Computed values

[r2SCAN] H6LiRb2U (No. 225): ρ = 4.03 g/cc, formation energy with respect to competing phases = 240 meV atom⁻¹, atomisation energy per atom = 2.40 eV per atom
[r2SCAN] Ca2FeO6Tc (No. 14): ρ = 4.85 g/cc, formation energy with respect to competing phases = -11 meV atom⁻¹, atomisation energy per atom = 5.60 eV per atom, DOS(EF) = 0.37 per eV per atom
[r²SCAN+U] CoI4Rb2 (No. 11): ρ = 3.91 g/cc, formation energy with respect to competing phases = -42 meV atom⁻¹ [measured: density 4.02 g/cm³ (Sr2GeS4 type, single crystal, measured density)]
[PBE] Ga2Ni2Sn (No. 156): ρ = 7.97 g/cc, atomisation energy per atom = 3.88 eV per atom, DOS(EF) = 0.27 per eV per atom
[r²SCAN+U] Ba2O9V3 (No. 4): ρ = 4.54 g/cc, formation energy with respect to competing phases = -2 meV atom⁻¹
[r2SCAN] paraelectric rubidium dihydrogen phosphate (No. 122): ρ = 2.91 g/cc, formation energy with respect to competing phases = 10 meV atom⁻¹, atomisation energy per atom = 4.47 eV per atom [measured: density 2.869 g/cm³ (H2_2)]
[optB86b-vdW] As4GeTe7 (No. 164): ρ = 6.33 g/cc, formation energy with respect to competing phases = 1 meV atom⁻¹
[r²SCAN+rVV10] MgMn2O6Pb (No. 148): ρ = 5.99 g/cc, formation energy with respect to competing phases = 9 meV atom⁻¹, atomisation energy per atom = 5.04 eV per atom
[r2SCAN] GeIr (No. 12), NM calculation: ρ = 13.67 g/cc, atomisation energy per atom = 5.78 eV per atom, DOS(EF) = 0.34 per eV per atom
[r²SCAN+rVV10] BaCaCl4 (Pmc21): ρ = 3.40 g/cc, formation energy with respect to competing phases = 33 meV atom⁻¹, atomisation energy per atom = 4.50 eV per atom
[r2SCAN] Ni5ZnGe2 (Pmm2): ρ = 9.15 g/cc, atomisation energy per atom = 4.25 eV per atom, DOS(EF) = 0.614 per eV per atom
[r²SCAN+U+rVV10] β-FeKO4Si: ρ = 2.94 g/cc, formation energy with respect to competing phases = 5 meV atom⁻¹
[r²SCAN+U] K2MnCl6 (Fm-3m): ρ = 2.51 g/cc, formation energy with respect to competing phases = -32 meV atom⁻¹ [measured: density 2.56 g/cm³ (K2PtCl6 type, powder, X-ray density)]
[r2SCAN] Sn4P3 (tetratin triphosphide) (No. 166): ρ = 5.78 g/cc, atomisation energy per atom = 3.32 eV per atom, DOS(EF) = 0.24 per eV per atom [measured: density 5.87 g/cm³ (As3Sn4 type, X-ray diffraction)]
[r2SCAN] Sr5(BO3)3Cl (C2221): ρ = 4.08 g/cc, formation energy with respect to competing phases = -1 meV atom⁻¹, atomisation energy per atom = 6.11 eV per atom
[PBE] B2Ta2W (No. 127): ρ = 15.31 g/cc, atomisation energy per atom = 8.11 eV per atom, DOS(EF) = 0.21 per eV per atom